Calculated properties

Crystal  Space group  System  Functional  Remark  Result
orthorhombic CuSrO2  Cmcm, #63  substitutional Na impurity at the Sr site (NaSr), 1 out of 8  N12  -  average DOS within approximately ±0.4 eV of the Fermi level 0.177 states/eV per atom
tetragonal Zn2Pd11NiMo2  I4/mmm, #139  -  BEEF-vdW  -  average DOS within approximately ±0.4 eV of the Fermi level 0.696 states/eV per atom; energy relative to the composition-weighted average of MoPd6Zn and MoNi6Zn in their P4/mmm forms -2.141 meV/atom
orthorhombic InPd3Nb12  Pmmm, #47  neutral Pd-site vacancy (VPd) (site 2 of 2), simulation box of 32 atoms  HISS  -  average DOS within approximately ±0.4 eV of the Fermi level 0.778 states/eV per atom
orthorhombic Co3Mn5  Cmmm, #65  neutral Co-site vacancy (VCo) (next to 4 Co and 8 Mn), simulation box of 32 atoms  r2SCAN meta-GGA  -  average DOS within approximately ±0.4 eV of the Fermi level 0.919 states/eV per atom; DOS spin polarization near EF -31.03 %; total spin moment ms of the cell 86.91 μ_B; maximum local spin moment 3.389 μ_B
hexagonal CuPdCa2P2  P-6m2, #187  substitutional Zr impurity at the Ca site (ZrCa), 1 out of 18  r2SCAN meta-GGA  doubtful  average DOS within approximately ±0.4 eV of the Fermi level 0.243 states/eV per atom
orthorhombic Rh2W  Fmmm, #69  -  SOGGA11  -  average DOS within approximately ±0.4 eV of the Fermi level 0.783 states/eV per atom
rutile IrO2  -  substitutional Sc impurity at the Ir site (ScIr), 1 out of 8  vdW-DF2  -  average DOS within approximately ±0.4 eV of the Fermi level 0.476 states/eV per atom
tetragonal ordered Sn0.5Ge0.5  P-4m2, #115  substitutional Mn impurity at the Sn site (MnSn) (site 1 of 2), 1 out of 16  DFT-LDA  -  average DOS within approximately ±0.4 eV of the Fermi level 0.185 states/eV per atom; DOS spin polarization near EF 14.43 %; total spin moment ms of the cell 3.765 μ_B; maximum local spin moment 3.969 μ_B
tetragonal ZnAuFe  P4/nmm, #129  -  HISS  -  average DOS within approximately ±0.4 eV of the Fermi level 0.298 states/eV per atom; DOS spin polarization near EF -25.66 %; maximum local spin moment 3.234 μ_B
Hf2RhAu3  P4mm  -  HSE06 hybrid DFT  -  average DOS within approximately ±0.4 eV of the Fermi level 0.341 states/eV per atom
rhombohedral Fe6ScGe4  R-3m, #166  substitutional Al impurity at the Ge site (AlGe) (10-fold site), 1 out of 16  r2SCAN meta-GGA  not the ground state  average DOS within approximately ±0.4 eV of the Fermi level 0.487 states/eV per atom; DOS spin polarization near EF -18.41 %; total spin moment ms of the cell 62.34 μ_B; maximum local spin moment 2.784 μ_B
monoclinic InZr4Sc  C2/m, #12  substitutional Nb impurity at the Sc site (NbSc), 1 out of 6  BEEF-vdW  -  average DOS within approximately ±0.4 eV of the Fermi level 1.203 states/eV per atom